optB88-vdW predicts that a two-dimensional structure of BiSbSeTe2 (space group R3m, No. 160) (number of layers: 2) (remark: doubtful) has an EA of 3.5 eV.
MACE-MPA-0 (machine-learned potential) gives Ga6P5N (space group Cm, No. 8) a bulk elastic modulus of 56 GPa.